Within HSE06, GaAl(BO3)2 (R-3) is found to have a calculated min. direct gap of 7.06 eV.

Within HSE06, AlH4Li (P21/c) is found to have a calculated min. direct gap of 5.45 eV.